Calculated properties

BaAg₂ZnGe (space group Imm2); PBEsol; density of states within about 0.4 eV of the Fermi level: 0.370 states/eV per atom
Ti₆TaNb (space group Pmm2), m/n superlattice, m = 1, n = 1; r²SCAN; density of states within about 0.4 eV of the Fermi level: 1.226 states/eV per atom
NiPtZn6 (space group P4/mmm), 1 + 1 superlattice; SCAN; density of states within about 0.4 eV of the Fermi level: 0.251 states/eV per atom
WV₂Re₂Al (space group Imm2), m/n superlattice, m = 1, n = 1; r2SCAN+SOC; density of states within about 0.4 eV of the Fermi level: 0.573 states/eV per atom
TiNbFe₃Pt₃ (space group Pmm2), m/n superlattice, m = 1, n = 1; r²SCAN (remark: doubtful); density of states within about 0.4 eV of the Fermi level: 0.512 states/eV per atom; spin polarisation near the Fermi level: -67.24 %; largest spin moment on one atom: 2.731 μB
Mn₂CoRhZn₄ (space group P4/mmm), m/n superlattice, m = 2, n = 2; HSE06; density of states within about 0.4 eV of the Fermi level: 0.282 states/eV per atom; spin polarisation near the Fermi level: -30.27 %; largest spin moment on one atom: 4.235 μB
MoPt₃ (space group Pm3̄m); PBEsol; density of states within about 0.4 eV of the Fermi level: 1.118 states/eV per atom; spin polarisation near the Fermi level: 14.32 %; largest spin moment on one atom: 1.219 μB
Sr₂Ag₂PBi (space group P3m1); OFR2; density of states within about 0.4 eV of the Fermi level: 0.111 states/eV per atom
Ni₄InSb (space group F4̄3m); PBEsol (remark: doubtful: the average over energy may be far from the value at the Fermi level itself, and can even change the other way); density of states within about 0.4 eV of the Fermi level: 0.804 states/eV per atom
Ga₂RuIr (space group Fm3̄m); optB88-vdW; density of states within about 0.4 eV of the Fermi level: 0.382 states/eV per atom
Zr₈Rh₂CuAg (space group Pmmm), m/n superlattice, m = 1, n = 1; AM05; density of states within about 0.4 eV of the Fermi level: 0.692 states/eV per atom
BaSr₃In₄P₄ (space group I4mm); HSE06; density of states within about 0.4 eV of the Fermi level: 0.184 states/eV per atom
VRu₃ (space group Pm3̄m); LDA; density of states within about 0.4 eV of the Fermi level: 1.151 states/eV per atom
FeNi₂W (space group P4/mmm); HSE06; density of states within about 0.4 eV of the Fermi level: 0.477 states/eV per atom
Ta₂WFe (space group P4/mmm); HSE06; density of states within about 0.4 eV of the Fermi level: 0.550 states/eV per atom; spin polarisation near the Fermi level: 19.08 %; largest spin moment on one atom: 2.348 μB
MoSe₂F (space group R3̄m); LDA (remark: doubtful: the cell's symmetry or starting geometry may have kept it from a lower structure); density of states within about 0.4 eV of the Fermi level: 0.523 states/eV per atom
Cs₂MoI₆ (space group P3̄m1); MS-PBEl; density of states within about 0.4 eV of the Fermi level: 0.509 states/eV per atom; spin polarisation near the Fermi level: 72.64 %; largest spin moment on one atom: 1.911 μB
Co₂AgSn (space group P4/mmm); HSE06; density of states within about 0.4 eV of the Fermi level: 0.343 states/eV per atom; spin polarisation near the Fermi level: -30.40 %; largest spin moment on one atom: 1.674 μB
Ni₂MnFe (space group P4/mmm), m/n superlattice, m = 1, n = 1; PBEsol (remark: not the ground state); density of states within about 0.4 eV of the Fermi level: 1.279 states/eV per atom; spin polarisation near the Fermi level: 24.98 %; shear modulus (Hill average): 110.2 GPa; Young's modulus (Hill average): 280.3 GPa; elastic constant C11: 271.8 GPa; elastic constant C12: 172.7 GPa
ZrTaV₂Ge₂ (space group P4mm); r²SCAN; density of states within about 0.4 eV of the Fermi level: 0.440 states/eV per atom
Sr₄GeSi₃ (space group Pmm2); SCAN; density of states within about 0.4 eV of the Fermi level: 0.344 states/eV per atom
MgCoNiIn (space group F4̄3m); PBEsol; density of states within about 0.4 eV of the Fermi level: 0.670 states/eV per atom; spin polarisation near the Fermi level: -3.61 %; largest spin moment on one atom: 0.259 μB
Mo2Ni3Pt3 (space group R-3m), 1 + 1 superlattice; r²SCAN; density of states within about 0.4 eV of the Fermi level: 0.926 states/eV per atom; spin polarisation near the Fermi level: 38.56 %
TiNbPd₄Al₂ (space group P6̄m2), m/n superlattice, m = 1, n = 1; PBEsol; density of states within about 0.4 eV of the Fermi level: 0.594 states/eV per atom